{"formula": "ZrWMo₂S₈", "sg": "No. 25", "case": "uniaxial [100] strain of +1%", "xc": "GFN1-xTB (tight binding)", "remark": "doubtful: it relaxed to a cell whose proportions differ from the given one's by over 8%", "average volume per atom [Å³/atom]": 18.5}
{"formula": "BaSrTi2O6", "sg": "I4mm", "case": "+2% biaxial strain in the (100) plane", "xc": "rigid-ion Morse (force field)", "remark": "doubtful", "average volume per atom [Å³/atom]": 12.8}
{"formula": "CoNiSi₄", "sg": "No. 166", "case": "uniaxial [0001] strain of +3%", "xc": "rev-vdW-DF2", "average volume per atom [Å³/atom]": 13.1}
{"formula": "Al2S3", "sg": "R-3c", "xc": "PET-MAD-S 1.6 (machine-learned potential)", "average volume per atom [Å³/atom]": 17.3}